DFT results

Formula; Symmetry; Method; Lowest optical-branch frequency at the BZ center (negative for an imaginary mode) [cm^-1]
In3N2P; I-4m2; PET-OMAD-S (machine-learned potential); 67.84
YScCu2; Fm-3m, No. 225; r2SCAN meta-GGA; 72.08